First-principles data

According to r²SCAN, Hf$_2$CSb (R$\bar{3}$m) has an interband ε2 (3 eV) of 9.9 and an interband ε2 (5 eV) of 12.
At the r²SCAN+rVV10 level, copper tin antimonide (CuSnSb$_2$) (I$\bar{4}$2d) shows an interband ε2 (3 eV) of 14 and an interband ε2 (5 eV) of 8.1.
At the r²SCAN level, Zn11GaSn (C2/m) shows an interband ε2 (0.5 eV) of 226, an interband ε2 (0.75 eV) of 170, an interband ε2 (1 eV) of 122, an interband ε2 (1.25 eV) of 88, an interband ε2 (1.5 eV) of 53 and an interband ε2 (2 eV) of 24.
At the r²SCAN level, the La-Mg-Ag compound LaMg$_4$Ag (P$\bar{6}$2m) shows an interband ε2 (3 eV) of 7.9 and an interband ε2 (5 eV) of 3.5.
At the r²SCAN level, the Zr-Cu-Zn compound ZrCu$_2$Zn (Fm$\bar{3}$m) shows an interband ε2 (3 eV) of 13 and an interband ε2 (5 eV) of 14.
According to r²SCAN, the Hf-Ta-W compound HfTaW$_4$ (F$\bar{4}$3m) has an interband ε2 (0.5 eV) of 12, an interband ε2 (0.75 eV) of 13, an interband ε2 (1 eV) of 15, an interband ε2 (1.25 eV) of 16, an interband ε2 (1.5 eV) of 26 and an interband ε2 (2 eV) of 33.
According to r²SCAN, the Sc-Mo-Ni compound Sc$_2$MoNi$_9$ (P4/mmm) has an interband ε2 (0.5 eV) of 39, an interband ε2 (0.75 eV) of 43, an interband ε2 (1 eV) of 39, an interband ε2 (1.25 eV) of 45, an interband ε2 (1.5 eV) of 52 and an interband ε2 (2 eV) of 41.
At the r²SCAN level, the Mg-Ag-Au compound Mg$_2$Ag$_3$Au$_4$ (C2/m) shows an interband ε2 (0.5 eV) of 94, an interband ε2 (0.75 eV) of 77, an interband ε2 (1 eV) of 35, an interband ε2 (1.25 eV) of 17, an interband ε2 (1.5 eV) of 10 and an interband ε2 (2 eV) of 5.3.